Computed values

GGA-PBEsol predicts that monoclinic Ni2Pt2SiGe3 [Pm, monoclinic] has a lattice constant a of 5.446 Å, a b-axis length of 3.552 Å, a lattice parameter c of 5.940 Å, a crystallographic density D_x of 10.89 g/cm^3, a mean nearest-neighbor separation of 2.364 Å and a lattice angle β of the conventional cell of 90.17 degrees.

revPBE+D3(BJ) gives hexagonal Bi3Ca5 [P63/mcm, hexagonal] (remark: doubtful: it includes the strain energy of another functional's geometry) an E_form of -0.91 eV per atom.

r²SCAN gives trigonal HgZn5S6 [P3m1, trigonal] a volume per atom of 20.5 Å^3/atom.

GGA-PBE gives Ba2YNbO6 [Fm-3m] (on the lattice of Ba2ScNbO6) a lowest ω_opt(Γ) (< 0 if imaginary) of -105.5 1/cm, a ⟨ε_∞⟩ of 4.829, a static refractive index n(0) averaged over directions of 2.197 and an extraordinary minus ordinary refractive index of 0.000.